DFT results

crystal & case & functional & remark & quadrupole coupling C_Q of ¹⁷O [MHz] \\
\hline
a-InGaZnO (In:Ga:Zn = 2:1:3) & O atom (bonded to 2 In and 1 Zn; 3.75 Å from the defect) at an O vacancy holding two H (charge +2; as one H on metal and a hydroxyl; the missing O was bonded to 4 In; nearest metals In at 2.2 Å, In at 2.2 Å, In at 2.5 Å, Zn at 3.0 Å and In at 3.1 Å) & HSE06 on r2SCAN geometries & such values missed their lab check; a learned potential made the glass; includes a lasting rearrangement of the glass & -3.99 \\